Compound & Space group & Case & observed & Functional & Remark & Result \\
\hline
Mo$_{3}$TaGe$_{4}$Si$_{4}$ & No. 107 & - & - & MACE-MPA-0 (machine-learned potential) & - & Hill shear modulus 137.4 GPa; E$_{VRH}$ 330.3 GPa; elastic tensor component C$_{11}$ 412.4 GPa; elastic tensor component C$_{12}$ 59.86 GPa; elastic tensor component C$_{13}$ 82.60 GPa; elastic tensor component C$_{33}$ 388.5 GPa \\
FeAs$_{2}$ & No. 58 & phosphorus on the arsenic site, dopant: P, 6.25% & undoped FeAs2 (marcasite, Pnnm): band gap = 0.2 eV & r2SCAN & - & theoretical largest E$_{g}$ near the Fermi energy 0.456 eV; theoretical energy of the lowest unoccupied state relative to the highest occupied state 0.456 eV \\
HfTi2N3 & R32 & - & - & SevenNet-0 (machine-learned potential) & - & bulk modulus B 278 GPa \\
In$_{4}$GaB$_{3}$Al$_{2}$Sb$_{10}$ & No. 5 & - & - & r2SCAN & - & excess enthalpy over a mechanical mixture of C2221 In$_{2}$Ga$_{2}$AlSb$_{5}$ and C2221 In$_{2}$B$_{2}$AlSb$_{5}$ -14.24 meV per atom \\
AlGa$_{5}$As$_{4}$Sb$_{2}$ & No. 1 & lead on the gallium site (site 3 of 5), 1 out of 10 & - & LDA & doubtful: it includes the strain energy of another functional's geometry & substitution energy 1.4 eV \\
zinc-blende AlN(110) & - & film 4.6 angstroms in thickness & AlN (P63mc): electron affinity = 1.9 eV & PBE & - & electron affinity χ 3.4 eV \\
Sn$_{3}$Cu$_{2}$AuNi$_{6}$ & No. 164 & - & - & r2SCAN+rVV10 & - & density of states N(E) averaged over approximately E$_{F}$ ± 0.4 eV 0.510 states/eV per atom \\
PbSrSiGeO$_{6}$ & No. 47 & - & - & MACE-MPA-0 (machine-learned potential) & - & average volume per atom 11 Å^3/atom \\
Bi$_{2}$Sb$_{2}$S$_{3}$Te$_{3}$ & No. 8 & - & - & rev-vdW-DF2 & - & theoretical largest E$_{g}$ near the Fermi energy 0.366 eV; theoretical energy of the lowest unoccupied state relative to the highest occupied state 0.366 eV \\
YKF$_{4}$ & - & (11-20) film, ~8 Å thick, indexed on the ordered crystal's axes, outermost K replaced by Na & - & HSE06@PBE & - & theoretical lowest direct band-gap energy E$_{dir}$ 8.590 eV \\
GaLiO$_{2}$(110) & No. 123 & film 8.5 angstroms in thickness & - & PBE+D3(BJ) & - & ionization energy 5.7 eV \\
ZnSiN2 & R3m & neutral N vacancy (next to 3 Si and 1 Zn), under -1.2% of biaxial strain in the (0001) plane (on the ordered crystal's own axes), 28-atom cell & - & PBE & - & cell spin magnetic moment 1 μB; max. atomic spin moment m$_{s}$ 0.244 μB \\